The reaction N-H* + SiMe3(NMe2) → N-SiMe3* + HNMe2 (first ligand exchange) on Si(100)-2×1 covered by NH$_2$ and H (one each per dimer), same-side NH$_2$ arrangement along the dimer row (in-plane supercell area 1.18 nm²) was studied in r2SCAN+rVV10 (remark: not checked against measurements), where its E$_{ads}$ before reaction (negative = bound) equals -0.51 eV, its reaction energy from separated reactants to separated products equals -0.35 eV, its E(adsorbed products) − E(separated reactants), before desorption equals -0.75 eV and its energy of desorption of the gaseous product equals 0.40 eV.
Within RPBE//r2SCAN+rVV10, the reaction (O)2HfCl2* + H2O → (O)2HfCl(OH)* + HCl (co-reactant's ligand exchange; following O-H* + HfCl4 → O-HfCl3* + HCl and then O-H* + O-HfCl3* → (O)2HfCl2* + HCl; the grafted Hf is bonded to two O and one OH of the surface) on amorphous SiO$_2$ with 4.1 OH/nm² (in-plane supercell area 1.45 nm²) (remark: not checked against measurements; one patch of a glass that a learned potential made) is found to have an E$_{ads}$ before reaction (negative = bound) of -0.92 eV, a reaction energy from separated reactants to separated products of 0.25 eV, a reaction energy ΔE, separated reactants → separated products, at the most favorable site found of 0.26 eV, an E(adsorbed products) − E(separated reactants), before desorption of 0.18 eV and an energy of desorption of the gaseous product of 0.07 eV.
Within HSE06-D3(BJ)//r2SCAN+rVV10 with a ωB97M-V cluster correction, the etch step (*Ge)2(*SiH)GeH + NF2(g) → (*Ge)2(*SiH)Ge• + NHF2(g) (NF2• taking H) on hydrogen-passivated Si$_{0.5}$Ge$_{0.5}$(100)-2×1 surface with a single H bonded to every dimer atom (A$_{cell}$ = 1.22 nm²) (remark: not checked against measurements; one random arrangement of the alloy) is found to have an adsorption energy E$_{ads}$ before reaction (negative = exothermic) of -0.11 eV, a reaction energy from separated reactants to separated products of -0.22 eV, a reaction energy ΔE$_r$ (free reactants to adsorbed products, desorption excluded) of -0.40 eV and a desorption energy E$_{des}$ of the volatile product of 0.18 eV.